LDA gives Sn₂GeSi (C2/m, #12) an average DOS within approximately ±0.4 eV of the Fermi level of 0.158 states/eV per atom.
PBEsol gives manganese on the copper site in Cu₂YCa₂ (P4/mbm, #127) (1 of 12 replaced) an energy of substitution of 1.44 eV.